Calculated properties

1. a 2-atom Al cluster on Mo(110), with half a layer of O in threefold hollows (2×1), lowest form found, including any reaction with the surface: r2SCAN+rVV10 (remark: this method missed its lab check; it reacts with the surface, and a lower structure may well be missing) binding energy per atom relative to isolated adatoms (positive = bound) 0.42 eV, formation energy per metal atom (reference: bulk metal) -0.24 eV, cluster binding energy per atom with respect to atoms in vacuum (> 0 if bound) 3.98 eV
2. amorphous In-Zn oxide (In:Zn = 1:2), O atom (bonded to 2 In and 2 Zn; 2.70 Å from the defect) at interstitial H (charge -1; as H on metal; nearest metals In at 1.9 Å, In at 2.0 Å, Zn at 2.8 Å, In at 2.9 Å and Zn at 3.1 Å): HSE06 on r2SCAN geometries (remark: such values missed their lab check; a learned potential made the glass; usually not the lowest form at this charge) ¹⁷O quadrupole coupling constant (C_Q) -2.62 MHz